Calculated properties

compound; case; functional; remark; effective coordination number in cation layer 1 from the surface, averaged over both faces; effective coordination number in cation layer 2 from the surface, averaged over both faces; effective coordination number in cation layer 3 from the surface, averaged over both faces
a free-standing (100) film of 6 cation layers cut from α-PbO2-type (Pbcn) TiO2; indexed on a 4.5 × 5.5 × 4.9 Å cell, with 1 H2O taken up on each face per 27 Å² cell; r2SCAN+rVV10; not checked against measurements; 4.9; 5.7; 5.6